Task: estimate the r²SCAN+rVV10 result for the reaction GeH3* → GeH2* + H* (decomposition of an adsorbed fragment; the group's H moves to a surface Si atom that is three or more bonds from its site, and its Ge atom bonds to a surface Si atom that is two bonds from its site) at the two atoms of one dimer (Si-GeH3 and Si-H) on otherwise bare Si(001)-(2×1) (periodic surface cell, 2.36 nm²) (remark: the path was followed in a higher electronic state).
Answer: r(H-Si), bond formed, in the product geometry 1.49 Å and r(Ge-Si), bond formed, in the product geometry 2.46 Å